First-principles data

Compound & Symmetry & Method & Remark & Bulk over shear modulus & Longitudinal sound speed [km/s] & Transverse sound speed [km/s] & Mean sound speed [km/s] & Debye temperature [K] & Minimum lattice thermal conductivity [W/(m K)] \\
\hline
Zn2InGa2 & I4/mmm & r2SCAN meta-GGA & metallic, and in good metals electrons carry most of the heat & 2.19 & 3.77 & 2.01 & 2.24 & 253 & 0.62 \\
HfTaFe2 & Fm-3m & r2SCAN meta-GGA & metallic, and in good metals electrons carry most of the heat & 2.48 & 4.65 & 2.38 & 2.67 & 323 & 0.87 \\
Mn$_{3}$Rh$_{4}$Al & Pmmm, no. 47 & r2SCAN meta-GGA & metallic, and in good metals electrons carry most of the heat & 1.90 & 5.89 & 3.27 & 3.65 & 453 & 1.2 \\
Ba2NiGe3 & Fmmm & r2SCAN meta-GGA & metallic, and in good metals electrons carry most of the heat & 1.57 & 4.11 & 2.41 & 2.67 & 268 & 0.56 \\
RhIrGa$_{2}$ & Fm$\bar{3}$m, no. 225 & r2SCAN meta-GGA & metallic, and in good metals electrons carry most of the heat & 3.55 & 4.88 & 2.21 & 2.49 & 310 & 0.90 \\
CrNi$_{2}$Pt & P4/mmm, no. 123 & r2SCAN meta-GGA & metallic, and in good metals electrons carry most of the heat & 1.80 & 5.34 & 3.02 & 3.36 & 432 & 1.2 \\
Zr$_{2}$Ru$_{5}$InSi$_{2}$ & P4/mbm, no. 127 & r2SCAN meta-GGA & metallic, and in good metals electrons carry most of the heat & 2.01 & 6.18 & 3.38 & 3.77 & 449 & 1.2 \\
Ba$_{2}$Au$_{4}$Ge$_{3}$Si & P$\bar{4}$m2, no. 115 & r2SCAN meta-GGA & metallic, and in good metals electrons carry most of the heat & 2.24 & 3.53 & 1.87 & 2.09 & 220 & 0.51 \\
MgPt$_{3}$O$_{8}$ & R$\bar{3}$m, no. 166 & r²SCAN+rVV10 & metallic, and in good metals electrons carry most of the heat & 1.86 & 4.05 & 2.26 & 2.52 & 332 & 0.93 \\
langbeinite-type Cs$_{2}$Ni$_{2}$Mo$_{3}$O$_{12}$ & - & r²SCAN+U & - & 1.55 & 4.50 & 2.65 & 2.94 & 344 & 0.84 \\
MgPdF$_{6}$ & R$\bar{3}$, no. 148 & r2SCAN meta-GGA & - & 1.18 & 4.42 & 2.78 & 3.06 & 399 & 1.1 \\
ScZr$_{2}$NiCu$_{2}$Al$_{3}$ & Amm2, no. 38 & r2SCAN meta-GGA & metallic, and in good metals electrons carry most of the heat & 1.90 & 6.21 & 3.45 & 3.85 & 452 & 1.1 \\
Ba$_{2}$Sr$_{3}$Al$_{5}$Sn & P$\bar{6}$m2, no. 187 & r2SCAN meta-GGA & metallic, and in good metals electrons carry most of the heat & 1.52 & 4.15 & 2.46 & 2.72 & 260 & 0.52 \\
Pr2Pd2Cd & P4/mbm & r2SCAN meta-GGA & metallic, and in good metals electrons carry most of the heat & 2.82 & 3.69 & 1.81 & 2.03 & 209 & 0.49 \\
beta-Sn2P2O7 & P-1 & r2SCAN meta-GGA & - & 1.23 & 3.02 & 1.88 & 2.08 & 247 & 0.60 \\
HfNb$_{5}$Mo$_{4}$ & P4/mmm, no. 123 & r2SCAN meta-GGA & metallic, and in good metals electrons carry most of the heat & 3.54 & 5.20 & 2.36 & 2.66 & 306 & 0.82 \\
ScPd$_{7}$ & Fm$\bar{3}$m, no. 225 & r2SCAN meta-GGA & metallic, and in good metals electrons carry most of the heat & 3.16 & 4.78 & 2.26 & 2.54 & 305 & 0.84 \\
Y$_{3}$ScTe$_{4}$ & Cmmm, no. 65 & r²SCAN+rVV10 & metallic, and in good metals electrons carry most of the heat & 2.43 & 4.18 & 2.15 & 2.41 & 236 & 0.51 \\
Sc$_{2}$FeSi$_{2}$ & C2/m, no. 12 & r2SCAN meta-GGA & metallic, and in good metals electrons carry most of the heat & 1.39 & 7.28 & 4.40 & 4.87 & 570 & 1.4 \\
C$_{4}$H$_{6}$ClLiO$_{6}$ & P$\bar{1}$, no. 2 & r²SCAN+rVV10 & - & 2.34 & 3.70 & 1.93 & 2.16 & 300 & 0.92 \\
LaMg$_{2}$Rh$_{2}$ & P4/mbm, no. 127 & r2SCAN meta-GGA & metallic, and in good metals electrons carry most of the heat & 4.05 & 4.15 & 1.79 & 2.02 & 227 & 0.61 \\
Sc3Ga5 & Pnma & r2SCAN meta-GGA & metallic, and in good metals electrons carry most of the heat & 2.31 & 4.95 & 2.59 & 2.90 & 329 & 0.82 \\
C$_{8}$H$_{12}$Br$_{2}$O & P$\bar{1}$, no. 2 & r²SCAN+rVV10 & - & 2.04 & 3.04 & 1.66 & 1.85 & 261 & 0.79 \\
Zr6O11 & Pmm2 & r2SCAN meta-GGA & - & 2.99 & 6.49 & 3.12 & 3.51 & 458 & 1.4 \\
Bi6ZnO4(AsO4)4 & P1 & r2SCAN meta-GGA & - & 1.82 & 3.72 & 2.09 & 2.33 & 286 & 0.75 \\
Ti$_{3}$Rh$_{2}$Zn$_{3}$ & P$\bar{6}$2m, no. 189 & r2SCAN meta-GGA & metallic, and in good metals electrons carry most of the heat & 2.56 & 5.40 & 2.74 & 3.07 & 367 & 0.98 \\
Mn2SiB2 & Cmmm & r2SCAN meta-GGA & metallic, and in good metals electrons carry most of the heat & 1.37 & 7.71 & 4.69 & 5.18 & 739 & 2.2 \\
Ca5Mg2 & R-3m & r2SCAN meta-GGA & metallic, and in good metals electrons carry most of the heat & 1.82 & 4.78 & 2.69 & 3.00 & 270 & 0.52 \\
Hf$_{4}$Ni$_{3}$P$_{8}$ & P$\bar{4}$m2, no. 115 & r2SCAN meta-GGA & metallic, and in good metals electrons carry most of the heat & 1.99 & 5.64 & 3.09 & 3.44 & 418 & 1.1 \\
Sc$_{7}$Au$_{2}$S$_{2}$ & Imm2, no. 44 & r2SCAN meta-GGA & metallic, and in good metals electrons carry most of the heat & 2.09 & 5.04 & 2.72 & 3.04 & 332 & 0.78 \\
HfTiCu$_{2}$Si$_{4}$ & P4mm, no. 99 & r2SCAN meta-GGA & metallic, and in good metals electrons carry most of the heat & 1.49 & 6.30 & 3.75 & 4.15 & 508 & 1.3 \\
C$_{12}$H$_{7}$LaN$_{2}$O$_{7}$ & Cc, no. 9 & r²SCAN+rVV10 & - & 2.62 & 4.55 & 2.29 & 2.57 & 353 & 1.1 \\